Simulation summary

Task: estimate the DFT-LDA result for antipolar orthorhombic (Pbca) Hf0.5Zr0.5O2 with La on 6.25% of the cation sites and compensating vacancies on 1.56% of the O sites (stress-free, one quasi-random Hf15Zr15La2O63 cell) (remark: not checked against measurements).
Answer: shortest lattice parameter of the pseudocubic cell 4.996 Å, intermediate-length cell edge in the pseudocubic setting 5.060 Å and longest edge of the pseudocubic cell 5.220 Å

Q: What does r2SCAN on r2SCAN+rVV10 geometries give for the reaction Si-O + NH3 → Si-NH2 + H-O of one molecule with one Si-O bond in amorphous SiO2 with one OH group to six Si (modelled as Si36O75H6) (at one 1.63 Å bond picked for a low transition state, with the attacked Si bonded to 4 O, and the leaving O to 2 Si at an angle of 138° to the bond) (remark: barely checked against measurements; the glass is a bond-switching model; probably about 0.2 eV too low, to judge by coupled cluster on molecules)?
A: The ETS (vs. free gas + empty glass) is 0.45 eV and the activation barrier ΔE‡ referenced to the molecule's most stable precursor state at the bond is 0.78 eV.

Task: estimate the r2SCAN+rVV10 result for one Ta adatom on free-standing monolayer h-BN carrying a single Stone-Wales defect (at the site of strongest binding) (remark: the atom heals the defect).
Answer: height relative to the layer mid-plane (negative below) 2.29 Å, atoms-in-molecules (AIM) charge on Ta 0.28 e, Hirshfeld magnetic moment of Ta 4.18 μ_B, N↑ − N↓ 5 μ_B, shortest tantalum–nitrogen distance 2.29 Å and shortest tantalum–boron distance 2.70 Å

Task: estimate the r2SCAN+rVV10 result for a 2-atom Ta cluster on α-cristobalite SiO2(101) with 4.9 F per nm² (unreacted with the surface) (remark: this method missed its lab check; an atom lies within the surface; rests on an intact structure that is metastable against reacting with the surface).
Answer: energy of the heaped or upright form less the flat-lying form 1.37 eV

Task: estimate the HSE06-D3(BJ)//r2SCAN+rVV10 result for the reaction GeH4(g) → GeH3* + H* (dissociative adsorption) at the two atoms of one dimer (bare Si and bare Si) on clean Si(001)-2×1, with one C atom just under the site (2.36 nm² cell) (remark: not checked against measurements).
Answer: E_ads of the unreacted molecule (negative = bound) -0.55 eV and energy of reaction, from isolated reactants to product -2.69 eV

Q: What does DFT-LDA give for La,Ga-codoped polar orthorhombic (Pca2_1) ZrO₂ with La on 3.12% and Ga on 3.12% of the cation sites and compensating vacancies on 1.56% of the O sites (zero stress, one Zr₃₀LaGaO₆₃ SQS supercell, coherent switching, oxygen moving across the cation planes, Pbcm pathway) (remark: the same calculation in r2SCAN+rVV10 missed its lab check; real films switch at far lower fields)?
A: The intrinsic coercive field for forward switching, from the steepest slope of the energy path is 14.2 MV/cm and the intrinsic coercive field from the maximum slope of the switching path, backward is 14.2 MV/cm.

Q: What does DFT (PBEsol) give for Bi diffusion along the Σ9 (221)[1-10] symmetric tilt grain boundary in fcc Cu (remark: the same calculation in r2SCAN missed its lab check; may depend on the cell's width)?
A: The Em of the Bi–vacancy complex on Cu sites, ∥ [114̄] is 1.83 eV and the Bi interstitial(cy) migration barrier along [11̄0] is 0.55 eV.

Task: estimate the r2SCAN-D4//ωB97X-D3(BJ) result for gaseous RuF2(CO)2 (name: dicarbonyldifluororuthenium) (remark: not checked against measurements; a ground state's spin is unsure).
Answer: VIE 9.88 eV, adiabatic ionisation energy 9.36 eV, EA (vertical) 1.81 eV and EA (adiabatic) 3.29 eV

Task: estimate the r2SCAN+rVV10//rev-vdW-DF2 result for the surface reaction Mo(HI)(NH)(ads) → Mo(NH)(ads) + HI(ads) on Mo/N-terminated β-Mo₂N(001) (remark: this method puts whole depositions too far uphill; the program warned about an electronic state).
Answer: ΔEr (each adsorbed species calculated separately) 0.26 eV

Q: What does DFT (r2SCAN) give for Zn solute at the Σ9(114)[11̄0] STGB in bcc Mo (Mo substitutional site, 3.6 Å off the boundary plane, 1 solute/0.84 nm²) (remark: this method missed its lab check)?
A: The solute segregation energy, referenced to a substitutional site in bulk Mo (negative values favour segregation) is 0.15 eV.

Q: What does transition-state theory on optB88-vdW//r2SCAN+rVV10 give for the reaction [C4H7O]* + Ru(EtCp)2 → EtCp* + [C4H7O]Ru(EtCp)* (Ru(EtCp)2 = bis(ethylcyclopentadienyl)ruthenium) at a full inhibitor layer of butanal (bound by butanal → C4H7O* + ½ H2; 6.1 per nm²), less one molecule per cell, on bare Co(0001) (1.47 nm² cell, gas at 10 Pa) (remark: not checked against measurements; a structure isn't fully relaxed; from a constrained structure, not a true saddle; the final products' energy is unknown; the reference layer relaxed to a lower form; with estimated vibrations)?
A: The log10(net TOF / s⁻¹) at 150 °C, without competing reactions is -64.9, the log10(net TOF / s⁻¹) at 250 °C, without competing reactions is -52.7 and the log10(net TOF / s⁻¹) at 350 °C, without competing reactions is -44.4.

Q: What does B2GP-PLYP-D3(BJ)//ωB97X-D3(BJ) give for the gas-phase ion-pair formation e⁻ + AlH2(nBu) → AlH(nBu)⁺ + H⁻ + e⁻ (remark: not checked against measurements)?
A: The thermochemical onset at 0 K is 8.95 eV.

Task: estimate the hybrid DFT (HSE06) result for BiPtSe (space group P2₁3, cubic) (crystal structure from r2SCAN).
Answer: product of bulk resistivity and electron mean free path, ρ₀λ, for constant mean free path 22.3 ×10⁻¹⁶ Ω m²

Q: What does r2SCAN-D4//PBE0-D3(BJ) give for the gas-phase reaction AsMe3 + NH3 → AsMe2(NH2) + CH4 (remark: not checked against measurements; the barrier from the reactants' complex may be much higher)?
A: The HTS − ΣH(separated reactants) at 298 K, one step is 239.8 kJ/mol.

Q: What does r2SCAN ΔSCF give for a Ga atom (with a share of the trapped electrons; neighbours O at 1.85, 1.85 and 1.87 Å; nearest metal In at 2.56 Å; 2.82 Å from the defect) at interstitial H (charge -1; as a hydroxyl; nearest metals Ga at 2.5 Å, In at 2.7 Å, Ga at 2.8 Å, In at 3.0 Å and Zn at 3.1 Å) in amorphous In-Ga-Zn oxide (In:Ga:Zn = 1:1:2) (remark: not checked against measurements; a learned potential made the glass; the structure isn't a minimum in HSE06; metals trap two of the electrons, and in HSE06 such forms are almost never as stable as charge +1; includes a lasting rearrangement of the glass; without the cell's charged background, about 0.2 eV higher per unit of positive charge)?
A: The Ga 2p binding energy relative to the average for gallium in the defect-free film is -0.50 eV.

Q: What does DFT (r2SCAN) give for La/Mo co-substituted HfO₂ (monoclinic, P21/c) with cation fractions of 6.25% and 3.12%, respectively (zero external stress, random alloy modelled by one Hf₂₉La₂MoO₆₄ SQS) (remark: not checked against measurements)?
A: The mean optical dielectric constant is 4.66.

Task: estimate the r2SCAN with HSE06 band edges result for Ta_Hf in monoclinic hafnia (remark: this method missed its lab check on levels).
Answer: zero-phonon line for hole capture in charge state 0 4.48 eV, reorganisation energy λ for hole capture by a centre of charge 0 0.84 eV, mean phonon energy of the q → q + 1 hole-capture transition with q = 0 79 meV, S (Huang–Rhys, lower bound) for h⁺ capture at q = 0 10.7, classical barrier height Eb for nonradiative h⁺ capture at q = 0 3.95 eV and free-to-bound emission linewidth at room temperature (hole capture in charge state 0) 0.63 eV

Q: What does transition-state theory on r2SCAN+rVV10 give for one triplet O2 molecule in organosilicate glass (SiCOH) with one methyl group to three Si (modelled as Si30C10O55H30) (at one cell's bottleneck, centred 1.77 Å from the nearest atom of the undisturbed glass, closest contact O to H 2.37 Å) (remark: not checked against measurements; the glass is a bond-switching model; the search can miss sites where the gas takes an electron or reacts; uncertain by an order of magnitude or more; a real film may be far more permeable)?
A: The log10 of that cell's dilute-gas permeability in mol/(m s Pa) at 25 °C is -18.9, the log10 of that cell's dilute-gas permeability in mol/(m s Pa) at 200 °C is -17.4 and the log10 of that cell's dilute-gas permeability in mol/(m s Pa) at 400 °C is -16.5.

Task: estimate the r2SCAN-D4//ωB97X-D3(BJ) result for the gas-phase abstraction Ru(EtCp)(dmpd) + OH → Ru(CH3C(CH2)CHC(CH2)CH2)(EtCp) + H2O (dmpd: 2,4-dimethylpentadienyl) (remark: the same calculation in ωB97M-V missed its lab check on transition metals' reaction enthalpies).
Answer: enthalpy of reaction at 298 K -98.4 kJ/mol

Task: estimate the DFT (r2SCAN) result for Ru-site Si at the [11̄0] symmetric tilt Σ3 (112) grain boundary in CsCl-type RuAl (Ru substitutional site, 1.3 Å off the boundary plane, 1 solute/0.87 nm²) (remark: not checked against measurements; the host has moments that may be an artifact).
Answer: energy change on moving the solute from a substitutional site in bulk RuAl to the segregation site -0.85 eV

Q: What does hybrid DFT (HSE06) give for B on Si's site next to a vacancy of Si in zinc-blende SiGe (space group F-43m) (an ordered alloy, in its lowest form at each charge) (remark: the spin is unsure; it may have changed its form; not checked against measurements)?
A: The defect level (0/-1) above Ev with +2% biaxial strain in the (001) plane, in the energetically preferred orientation is 0.261 eV.

Q: What does scalar-relativistic PBE0 give for an isolated pair of neutral V and Cu atoms (lowest electronic state found, relative to the separate atoms) (remark: not checked against measurements)?
A: The V(r = 1.8 Å) is 0.796 eV and the V(r = 2 Å) is -0.735 eV.

Q: What does RPBE give for the Ti adatom on Si/Ti-terminated FeB-type TiSi(010) (ideal cut) (remark: the same calculation in r2SCAN missed its lab check on pure metals' adatoms; its lowest form is Ti on Si's site plus Si adatom; may not be converged with the cell's size; uses lower magnetic states in which it wasn't relaxed; this ideal face wouldn't be stable in equilibrium)?
A: The diffusion barrier Em along [001] is 1.74 eV, the ΔEf + ΔEm for diffusive transport along [001], stoichiometric crystal at 300 °C is 2.72 eV and the energy of the saddle point for diffusion in the [001] direction with respect to the unreconstructed defect is 1.14 eV.

Q: What does r2SCAN+rVV10 give for orthorhombic Pbca (antipolar) HfO₂ doped with Sc at a 6.25% cation-site fraction and O-deficient through 1.56% compensating and 1.56% uncompensated O-site vacancies (zero external stress, random alloy modelled by one Hf₃₀Sc₂O₆₂ SQS)?
A: The volume per cation is 32.83 Å3.